[r²SCAN] a-Ga-Zn-O (cation ratio Ga:Zn = 1:2), Zn atom (bonded to 4 O; 3.82 Å from the defect) at interstitial H (charge -1; as a hydroxyl; nearest metals Ga at 2.4 Å, Zn at 2.5 Å, Zn at 2.5 Å, Zn at 2.7 Å and Zn at 2.7 Å) (remark: not checked against measurements; a learned potential made the glass; metals trap two of the electrons, and in HSE06 such forms are almost never as stable as charge +1; includes a lasting rearrangement of the glass; without the cell's charged background, about 0.2 eV higher per unit of positive charge; with the core hole its sign may differ): ΔEB(Zn 1s, initial state) with respect to the pristine-film Zn average = 0.24 eV, Zn 1s BE shift (initial state only, same atom, defective minus pristine) = 0.34 eV
[r²SCAN] amorphous indium gallium zinc oxide with an atomic ratio of In:Ga:Zn = 2:1:3, Zn atom (bonded to 4 O; 3.56 Å from the defect) at an O vacancy holding one H (charge -1; as H on metal; the missing O was bonded to 2 In and 1 Ga; nearest metals In at 1.9 Å, Ga at 1.9 Å, In at 2.4 Å, Zn at 2.6 Å and Zn at 3.3 Å) (remark: not checked against measurements; a learned potential made the glass; it may ionize in a larger cell; metals trap two of the electrons, and in HSE06 such forms are almost never as stable as charge +1; without the cell's charged background, about 0.2 eV higher per unit of positive charge; with the core hole its sign may differ): ΔEB(Zn 1s, initial state) with respect to the pristine-film Zn average = 0.10 eV, Zn 1s BE shift (initial state only, same atom, defective minus pristine) = -0.03 eV
[r²SCAN] amorphous indium gallium zinc oxide with an atomic ratio of In:Ga:Zn = 1:1:4, Zn atom (bonded to 5 O; 3.84 Å from the defect) at interstitial H (charge -1; as H on metal; nearest metals Zn at 1.7 Å, In at 2.0 Å, Zn at 2.8 Å, In at 3.3 Å and Zn at 3.4 Å) (remark: not checked against measurements; a learned potential made the glass; usually not the lowest form at this charge; without the cell's charged background, about 0.2 eV higher per unit of positive charge; with the core hole its sign may differ): ΔEB(Zn 1s, initial state) with respect to the pristine-film Zn average = -0.08 eV, Zn 1s BE shift (initial state only, same atom, defective minus pristine) = -0.02 eV
[r²SCAN] amorphous indium gallium zinc oxide with an atomic ratio of In:Ga:Zn = 3:1:1, Zn atom (bonded to 4 O; 3.77 Å from the defect) at an O vacancy holding one H (charge +1; as H on metal; the missing O was bonded to 2 In and 1 Ga; nearest metals Ga at 1.8 Å, In at 2.1 Å, In at 2.6 Å, In at 3.2 Å and In at 3.7 Å) (remark: not checked against measurements; a learned potential made the glass; without the cell's charged background, about 0.2 eV higher per unit of positive charge; with the core hole its sign may differ): ΔEB(Zn 1s, initial state) with respect to the pristine-film Zn average = 0.31 eV, Zn 1s BE shift (initial state only, same atom, defective minus pristine) = -0.01 eV
[r²SCAN] amorphous Ga-Zn oxide (Ga:Zn = 5:1), Zn atom (with a share of the trapped electrons; neighbours O at 1.96, 2.00 and 2.09 Å; nearest metal Ga at 2.45 Å; 3.05 Å from the defect) at interstitial H (charge -1; as a hydroxyl; nearest metals Ga at 2.3 Å, Ga at 2.6 Å, Ga at 2.7 Å, Zn at 3.0 Å and Ga at 3.2 Å) (remark: not checked against measurements; a learned potential made the glass; metals trap two of the electrons; includes a lasting rearrangement of the glass; without the cell's charged background, about 0.2 eV higher per unit of positive charge; with the core hole its sign may differ): ΔEB(Zn 1s, initial state) with respect to the pristine-film Zn average = 0.75 eV, Zn 1s BE shift (initial state only, same atom, defective minus pristine) = 0.85 eV
[r²SCAN] amorphous indium gallium zinc oxide with an atomic ratio of In:Ga:Zn = 5:1:3, Zn atom (bonded to 5 O; 2.69 Å from the defect) at interstitial H (charge -1; as H on metal; nearest metals In at 1.8 Å, In at 2.0 Å, Zn at 2.5 Å, Zn at 2.7 Å and In at 2.9 Å) (remark: not checked against measurements; a learned potential made the glass; usually not the lowest form at this charge; without the cell's charged background, about 0.2 eV higher per unit of positive charge; with the core hole its sign may differ): ΔEB(Zn 1s, initial state) with respect to the pristine-film Zn average = -0.20 eV, Zn 1s BE shift (initial state only, same atom, defective minus pristine) = 0.07 eV
[r²SCAN] amorphous indium gallium zinc oxide with an atomic ratio of In:Ga:Zn = 1:2:1, Zn atom (bonded to 5 O; 2.29 Å from the defect) at interstitial H (charge -1; as H on metal; nearest metals Ga at 1.5 Å, Zn at 2.3 Å, Ga at 3.1 Å, Ga at 3.2 Å and Ga at 3.2 Å) (remark: not checked against measurements; a learned potential made the glass; usually not the lowest form at this charge; without the cell's charged background, about 0.2 eV higher per unit of positive charge; with the core hole its sign may differ): ΔEB(Zn 1s, initial state) with respect to the pristine-film Zn average = -0.55 eV, Zn 1s BE shift (initial state only, same atom, defective minus pristine) = 0.11 eV
[r²SCAN] amorphous indium gallium zinc oxide with an atomic ratio of In:Ga:Zn = 3:1:2, Zn atom (neighbours O at 1.88, 1.92 and 1.94 Å; H at 1.85 Å; nearest metal Ga at 2.88 Å; 1.85 Å from the defect) at an O vacancy holding one H (charge +1; as H on metal; the missing O was bonded to 1 In and 2 Zn; nearest metals Zn at 1.9 Å, Zn at 2.0 Å, In at 2.1 Å, In at 3.3 Å and Ga at 3.4 Å) (remark: not checked against measurements; a learned potential made the glass; without the cell's charged background, about 0.2 eV higher per unit of positive charge; with the core hole its sign may differ): ΔEB(Zn 1s, initial state) with respect to the pristine-film Zn average = 0.73 eV, Zn 1s BE shift (initial state only, same atom, defective minus pristine) = 1.12 eV